Formula  Case  Theory  Remark  Hill bulk modulus [GPa]  Hill shear modulus [GPa]
HfO2:(Al,W) in the polar Pca2₁ phase, on 12.5% and 6.25% of cation sites respectively  fully relaxed, single Hf26Al4W2O64 SQS  r2SCAN+rVV10  not checked against measurements  155  86
K-doped m-Hf0.5Zr0.5O2 (P21/c), 6.25 cat% K, with 4.69% compensating O vacancies  fully relaxed, single Hf15Zr15K2O61 SQS  r2SCAN+rVV10  not checked against measurements  171  85
tetragonal P42/nmc HfO2 with La and V substituting 3.12% and 3.12% of the cations, respectively  fully relaxed, single Hf30LaVO64 SQS  r2SCAN+rVV10  not checked against measurements; the tetragonal cell is distorted, and is tetragonal only on average  201  43
Hf0.5Zr0.5O2 (polar orthorhombic, No. 29) doped with Sc on 6.25% of cation sites and H on 3.12% of anion sites  fully relaxed, single Hf15Zr15Sc2O62H2 SQS  HSE  not checked against measurements  210  110
O-deficient Sr-doped monoclinic ZrO2 (P21/c), 3.12% of cations replaced by Sr, 1.56% of O sites vacant to balance the dopant and 1.56% more vacant and uncompensated  fully relaxed, single Zr31SrO62 SQS  r2SCAN+rVV10  not checked against measurements  157  87
monoclinic P21/c phase of HfO2 with 1.56% of the O atoms removed for charge compensation and 6.25% of the cations replaced by Y, layer by layer, in adjacent cation planes normal to the b axis of the ferroelectric phase  unstrained Hf30Y2O63 supercell  r2SCAN+rVV10  not checked against measurements  188  98
HfO2:(Y,V) in the polar Pca2₁ phase, on 3.12% and 3.12% of cation sites respectively  fully relaxed, single Hf30YVO64 SQS  LDA  not checked against measurements  173  105
o-ZrO2 (Pca21) with 6.25 cation % Al filled layer by layer into adjacent cation planes stacked along [001] and compensating vacancies at 1.56% of the O positions  unstrained Zr30Al2O63 supercell  GGA-PBEsol  not checked against measurements  195  93
monoclinic ZrO2 of space group P21/c doped with Al at a 3.12% cation-site fraction and Cl at a 1.56% anion-site fraction  fully relaxed, single Zr31AlO63Cl SQS  r2SCAN+rVV10  not checked against measurements  172  85
t-ZrO2 (P42/nmc) with 3.12% C on the anion sites and 3.12% compensating O vacancies (per O site)  unstrained Zr32C2O60 supercell  r2SCAN+rVV10  not checked against measurements  197  72
polar orthorhombic (Pca21) Hf0.5Zr0.5O2 with Al on 9.38% of the cation sites and V on 9.38% of the cation sites  stress-free, one quasi-random Hf13Zr13Al3V3O64 cell  r2SCAN+rVV10  not checked against measurements  150  72
vacancy-compensated La-doped Pca2₁ HfO2 (La on 12.5% of cation sites, vacancies on 3.12% of O sites) with the dopants filling adjacent cation planes normal to b in turn  unstrained Hf28La4O62 supercell  r²SCAN  not checked against measurements  187  93